At the PBE level, HfO$_8$Ti$_2$Zr (space group C222) (-2% biaxial strain in the (100) plane) shows a computed E$_{gap}$ of 2.1 eV.
According to LDA, γ-molybdenum monocarbide (+0.5% uniaxial strain along [0001]) has a cell volume per atom of 10 Å³/atom.